Calculated properties

DFT-r2SCAN gives tetragonal TiMoGa6 [P4/mmm] a heat of formation of -0.26 eV per atom.
r2SCAN+rVV10 predicts that trigonal La4Pt2I3 [P-3m1] has an absorption cross section per unit volume of a small sphere in water from 400 to 700 nm of 15 μm²/μm³ and an absorption cross section per unit volume of a small sphere in water from 700 to 1350 nm of 11 μm²/μm³.